Computed values

## CaMgTi4O8 (space group Amm2)
GGA-PBEsol results
enthalpy of formation: -2.99 eV per atom

## Sb3Ga2N4As (space group R3m)
HSE results
enthalpy of formation: 0.39 eV per atom

## Y3AlN (space group Pm-3m)
DFT-LDA results
Poisson's ratio from the Hill-averaged bulk and shear moduli: 0.206
longitudinal sound velocity v_l (polycrystalline): 6.339 km/s
S-wave velocity of the polycrystalline material: 3.858 km/s
Debye temperature Θ_D from the average sound velocity: 463.0 K

## Mg5NbO6 (space group C2/m)
SevenNet-l3i5 (machine-learned potential) results
enthalpy of formation: -2.33 eV per atom

## Ti2Ru2NiCuAl2 (space group P-4m2)
GGA-PBEsol results
volume per atom: 13.3 Å³/atom

## Nb2RuNi (space group P4/mmm)
HSE results
calculated bandgap energy: 0.00 eV

## VNb4 (space group R-3m), at the lattice parameters of VMo4
HSEsol+SOC results
calculated bandgap energy: 0.00 eV

## ScIn3N4 (space group P-43m)
HISS results
calculated E_g^dir: 2.771 eV